Simulation summary

SCAN+rVV10 run on NpAl₃ in Pm3̄m, No. 221, uniaxial strain ε = +4.5% along [110] (remark: not the ground state) finished: density of electronic states g(E) within roughly 0.2 eV on either side of the Fermi level = 2.152 states/eV per atom, avg. Fermi velocity vF = 1.214 10⁵ m/s, spin polarization near EF = 77.50 %, maximum spin magnetic moment on a single atom = 3.836 μ_B, strain energy = 17.43 meV atom⁻¹, σ_uniaxial (tensile > 0) = 6.310 GPa; vs measured: unstrained NpAl3 (AuCu3 type, Pm-3m): ordered moment 1.2 μB (for Np, neutron diffraction or Mössbauer)
r²SCAN run on Ti₂Cu₂Co₂ZnAl in P4̄m2, No. 115 finished: density of electronic states g(E) within roughly 0.2 eV on either side of the Fermi level = 0.869 states/eV per atom, GH = 64.11 GPa, modulus of elasticity (Hill average) = 171.0 GPa, single-crystal elastic constant C11 = 284.1 GPa, single-crystal elastic constant C12 = 78.77 GPa, single-crystal elastic constant C13 = 150.8 GPa